| Compound | Space group | Theory | Result |
|---|---|---|---|
| YbBiCl6 | C2 | r2SCAN+rVV10 | max. atomic-sphere spin moment ms 0.86 μ_B |
| PbPdIrO6 | P-31c | r2SCAN | max. atomic-sphere spin moment ms 0.92 μ_B |
| Sr2BiCmO6 | P21/c | r2SCAN | max. atomic-sphere spin moment ms 6.28 μ_B; energy by which the best altermagnetic configuration is favored over the best non-altermagnetic one -0.6 meV per magnetic atom |
| Sc5Zr3 | Pmn21 | r2SCAN | max. atomic-sphere spin moment ms 0.15 μ_B; energy by which the best altermagnetic configuration is favored over the best non-altermagnetic one -2.0 meV per magnetic atom |
| Sc2CoPd | P4/mmm | r2SCAN | max. atomic-sphere spin moment ms 1.50 μ_B |
| Na3Mg2IrO6 | C2/m | r2SCAN | max. atomic-sphere spin moment ms 0.87 μ_B |
| Sc8CoCu2 | P-1 | r2SCAN | max. atomic-sphere spin moment ms 0.96 μ_B |
| Zr3Zn3Ga | Imm2 | r2SCAN | max. atomic-sphere spin moment ms 0.23 μ_B |